formula & symmetry & method & bulk modulus [GPa] \\
\hline
Zn(NO$_{2}$)F$_{3}$ & P6$_{3}$/m & r2SCAN+rVV10 & 31 \\